Ti3ZnCN (P-3m1), B substituting for C, 1 in 8 by HSEsol => density of electronic states g(E) within roughly 0.4 eV on either side of the Fermi level 0.304 states/eV per atom
Heusler MnCo2Si, gallium substitutional on silicon, on 1 of 8 sublattice sites by HSE (remark: doubtful: it includes the strain energy of another functional's geometry) => substitution energy E_sub 1.35 eV
gallium phosphide (GaP), selenium substitutional on gallium, on 1 of 16 sublattice sites by PBEsol+D3(BJ) => M_tot per cell 1 μ_B, maximum local spin moment 0.173 μ_B
intermetallic CrAu8Ag2 (P-1, No. 2) by r²SCAN (remark: not the ground state) => density of electronic states g(E) within roughly 0.4 eV on either side of the Fermi level 0.315 states/eV per atom, near-EF spin polarization 14.23 %, maximum local spin moment 3.889 μ_B
hafnium tantalum tungsten silicide (HfTaW2Si2) (Fmm2, No. 42), neutral hafnium vacancy, 36 atoms per supercell by HSE => density of electronic states g(E) within roughly 0.4 eV on either side of the Fermi level 0.508 states/eV per atom
intermetallic Ba2MgBi2 (C2/c, No. 15), indium substitutional on magnesium, on 1 of 6 sublattice sites by HSE => calculated widest gap in the density of states around EF 0.700 eV, calculated HOMO-LUMO energy gap ΔEHL 0.000 eV
Cu2HgGeSe2Te2 (Fmm2), (110) surface, 14.9 Å film by r²SCAN => vacuum work function 4.78 eV
intermetallic Ca2MgZn3 (R-3m, No. 166) by MGGAC => density of electronic states g(E) within roughly 0.4 eV on either side of the Fermi level 0.538 states/eV per atom